Calculated properties

Crystal & Case & Functional & Remark & Result \\
\hline
ZnSe (F-43m) with As on 1.56% of the Se sites (3.4×10²⁰ cm⁻³) & periodic array of neutral dopants, at the undoped r2SCAN lattice, no spin-orbit coupling & r2SCAN & not checked against measurements; its carriers are neither clearly free nor bound; the valence band edge is ill-defined & shift on doping of the lowest level into which the valence band edge splits -0.172 eV; spectral weight of the lowest level into which the valence band edge splits 33 %; shift on doping of the second-lowest level into which the valence band edge splits 0.153 eV; spectral weight of the second-lowest level into which the valence band edge splits 66 % \\
3C-SiC (F-43m) with Cd on 3.12% of the Si sites (1.5×10²¹ cm⁻³) & periodic array of neutral dopants, at the undoped r2SCAN lattice, no spin-orbit coupling & LAK on r2SCAN geometries & not checked against measurements; the valence band edge is ill-defined & shift on doping of the lowest level into which the valence band edge splits (majority spin) -0.361 eV; spectral weight of the lowest level into which the valence band edge splits (majority spin) 49 %; shift on doping of the second-lowest level into which the valence band edge splits (majority spin) 0.322 eV; spectral weight of the second-lowest level into which the valence band edge splits (majority spin) 46 % \\
crystalline InGaZnO$_{4}$ (R3m) containing 7.7×10²⁰ cm⁻³ of substitutional W on 6.25% of the Zn positions & Ga–Zn layer-segregated crystal, periodically repeated neutral dopant, fixed undoped r2SCAN cell, 3m-symmetric site, no spin–orbit coupling & TASK on r2SCAN geometries & not checked against measurements & shift on doping of the lowest level into which the valence band edge splits (majority spin) -0.088 eV; spectral weight of the lowest level into which the valence band edge splits (majority spin) 77 %; shift on doping of the second-lowest level into which the valence band edge splits (majority spin) 4.677 eV; spectral weight of the second-lowest level into which the valence band edge splits (majority spin) 7 % \\
Ge-doped InAlP$_{2}$ (P4̅m2), 1.56% Ge_P, 3.4×10²⁰ cm⁻³ & ordered alloy, periodic dopants in charge state q = 0, undoped lattice parameters from r2SCAN, w/o SOC & TASK on r2SCAN geometries & not checked against measurements & shift on doping of the lowest level into which the valence band edge splits (majority spin) -0.193 eV; spectral weight of the lowest level into which the valence band edge splits (majority spin) 15 %; shift on doping of the second-lowest level into which the valence band edge splits (majority spin) 0.079 eV; spectral weight of the second-lowest level into which the valence band edge splits (majority spin) 43 %; shift on doping of the third-lowest level into which the valence band edge splits (majority spin) 0.133 eV; spectral weight of the third-lowest level into which the valence band edge splits (majority spin) 35 % \\
ZnO (space group P6_3mc) doped with 5.9×10²⁰ cm⁻³ of Y replacing 1.39% of the Zn atoms & neutral dopants in a periodic supercell, undoped r2SCAN lattice parameters, without SOC & LAK on r2SCAN geometries & not checked against measurements & shift on doping of the lowest level into which the valence band edge splits -0.259 eV; spectral weight of the lowest level into which the valence band edge splits 11 %; shift on doping of the second-lowest level into which the valence band edge splits 0.015 eV; spectral weight of the second-lowest level into which the valence band edge splits 85 % \\
BN in the cubic F-43m structure with 6.25% of the N atoms replaced by Ge (5.3×10²¹ cm⁻³) & neutral impurities periodically arranged on sites of -43m symmetry, undoped crystal's r2SCAN cell dimensions, no spin-orbit interaction & HSE06 on r2SCAN geometries & not checked against measurements; another form is close in energy, and other methods may prefer it; its carriers are neither clearly free nor bound; the valence band edge is ill-defined & shift on doping of the lowest level into which the valence band edge splits (majority spin) -0.794 eV; spectral weight of the lowest level into which the valence band edge splits (majority spin) 60 %; shift on doping of the second-lowest level into which the valence band edge splits (majority spin) 2.111 eV; spectral weight of the second-lowest level into which the valence band edge splits (majority spin) 34 % \\
anatase TiO$_{2}$ (I41/amd) with Ce at 6.25% of the Ti positions and a dopant density of 1.8 × 10²¹ /cm³ & neutral dopants in a periodic supercell, undoped r2SCAN lattice parameters, without SOC & r2SCAN & not checked against measurements & shift on doping of the lowest level into which the valence band edge splits -0.398 eV; spectral weight of the lowest level into which the valence band edge splits 8 %; shift on doping of the second-lowest level into which the valence band edge splits -0.065 eV; spectral weight of the second-lowest level into which the valence band edge splits 21 %; shift on doping of the third-lowest level into which the valence band edge splits 0.039 eV; spectral weight of the third-lowest level into which the valence band edge splits 59 % \\
Si-substituted 2H-MoS$_{2}$ (P63/mmc, 2.08% of S replaced, N_Si = 7.7×10²⁰ cm⁻³) & layered bulk, neutral dopants in a periodic supercell, undoped r2SCAN+rVV10 lattice parameters, without SOC & r2SCAN on r2SCAN+rVV10 geometries & not checked against measurements; the valence band edge is ill-defined & shift on doping of the lowest level into which the valence band edge splits -0.203 eV; spectral weight of the lowest level into which the valence band edge splits 52 %; shift on doping of the second-lowest level into which the valence band edge splits 0.368 eV; spectral weight of the second-lowest level into which the valence band edge splits 46 % \\
Si3Ge (P-4m2) with N on 0.694% of the Si sites (2.5×10²⁰ cm⁻³) & ordered alloy, periodic array of neutral dopants, site beside 4 Si, at the undoped r2SCAN lattice, site symmetry m, no spin-orbit coupling & TASK on r2SCAN geometries & not checked against measurements & shift on doping of the lowest level into which the valence band edge splits (majority spin) -0.064 eV; spectral weight of the lowest level into which the valence band edge splits (majority spin) 10 %; shift on doping of the second-lowest level into which the valence band edge splits (majority spin) -0.024 eV; spectral weight of the second-lowest level into which the valence band edge splits (majority spin) 48 %; shift on doping of the third-lowest level into which the valence band edge splits (majority spin) 0.042 eV; spectral weight of the third-lowest level into which the valence band edge splits (majority spin) 37 % \\
InN (space group P6_3mc) doped with 8.9×10²⁰ cm⁻³ of C replacing 2.78% of the In atoms & periodic neutral dopants, r2SCAN lattice of the undoped material, dopant site symmetry m, SOC not included & r2SCAN & not checked against measurements & shift on doping of the lowest level into which the valence band edge splits -0.150 eV; spectral weight of the lowest level into which the valence band edge splits 11 %; shift on doping of the second-lowest level into which the valence band edge splits -0.072 eV; spectral weight of the second-lowest level into which the valence band edge splits 20 %; shift on doping of the third-lowest level into which the valence band edge splits 0.013 eV; spectral weight of the third-lowest level into which the valence band edge splits 43 % \\
ZnO (space group P6_3mc) doped with 5.9×10²⁰ cm⁻³ of Nb replacing 1.39% of the Zn atoms & periodic neutral dopants, r2SCAN lattice of the undoped material, dopant site symmetry m, SOC not included & LAK on r2SCAN geometries & not checked against measurements; another form is close in energy, and other methods may prefer it & shift on doping of the lowest level into which the valence band edge splits (majority spin) -0.295 eV; spectral weight of the lowest level into which the valence band edge splits (majority spin) 16 %; shift on doping of the second-lowest level into which the valence band edge splits (majority spin) 0.050 eV; spectral weight of the second-lowest level into which the valence band edge splits (majority spin) 74 % \\
heavily manganese-doped ZnO (P63mc, 2.78% of the zinc replaced, 1.2×10²¹ dopant atoms/cm³) & neutral dopants in a periodic supercell, undoped r2SCAN lattice parameters, without SOC & TASK on r2SCAN geometries & not checked against measurements; the valence band edge is ill-defined & shift on doping of the lowest level into which the valence band edge splits (majority spin) -0.092 eV; spectral weight of the lowest level into which the valence band edge splits (majority spin) 74 %; shift on doping of the second-lowest level into which the valence band edge splits (majority spin) 0.689 eV; spectral weight of the second-lowest level into which the valence band edge splits (majority spin) 21 % \\
Zn$_{2}$SnO$_{4}$ (P$_{4122}$) doped to 3.1×10²¹ cm⁻³ with Ti on the Sn sublattice (25% of sites) & neutral dopants in a periodic supercell, undoped r2SCAN lattice parameters, without SOC & LAK on r2SCAN geometries & not checked against measurements & shift on doping of the lowest level into which the valence band edge splits -0.008 eV; spectral weight of the lowest level into which the valence band edge splits 67 %; shift on doping of the second-lowest level into which the valence band edge splits 0.039 eV; spectral weight of the second-lowest level into which the valence band edge splits 29 % \\
BN in the cubic F-43m structure with 6.25% of the B atoms replaced by Cd (5.3×10²¹ cm⁻³) & neutral dopants in a periodic supercell, undoped r2SCAN lattice parameters, without SOC & r2SCAN & not checked against measurements; its carriers are neither clearly free nor bound; the valence band edge is ill-defined & shift on doping of the lowest level into which the valence band edge splits (majority spin) -0.886 eV; spectral weight of the lowest level into which the valence band edge splits (majority spin) 44 %; shift on doping of the second-lowest level into which the valence band edge splits (majority spin) 0.617 eV; spectral weight of the second-lowest level into which the valence band edge splits (majority spin) 42 % \\
P63mc 4H-SiC with 0.781% substitution of C by Sb (3.8×10²⁰ cm⁻³) & ordered neutral h-site dopants, 4 Si neighbors, undoped-host lattice (r2SCAN), site sym. 3m, w/o SOC & r2SCAN & not checked against measurements; another form is close in energy, and other methods may prefer it; the valence band edge is ill-defined & shift on doping of the lowest level into which the valence band edge splits -0.061 eV; spectral weight of the lowest level into which the valence band edge splits 62 %; shift on doping of the second-lowest level into which the valence band edge splits 0.271 eV; spectral weight of the second-lowest level into which the valence band edge splits 29 % \\
heavily mercury-doped GaN (P63mc, 2.78% of the gallium replaced, 1.2×10²¹ dopant atoms/cm³) & neutral dopants in a periodic supercell, undoped r2SCAN lattice parameters, without SOC & TASK on r2SCAN geometries & not checked against measurements; its carriers are neither clearly free nor bound; the valence band edge is ill-defined & shift on doping of the lowest level into which the valence band edge splits (minority spin) -0.157 eV; spectral weight of the lowest level into which the valence band edge splits (minority spin) 60 %; shift on doping of the second-lowest level into which the valence band edge splits (minority spin) 0.462 eV; spectral weight of the second-lowest level into which the valence band edge splits (minority spin) 35 % \\